Computed values

PBEsol+D3 run on LuAsO4 (lutetium arsenate) (space group P4/nbm) (remark: doubtful: it includes the strain energy of another functional's geometry) finished: energy of formation = -2.46 eV per atom
r²SCAN run on β-molybdenum disilicide, +3% uniaxial strain parallel to [0001] finished: energy relative to the unstrained cell = 12.93 meV/atom, uniaxial stress, positive in tension = 10.17 GPa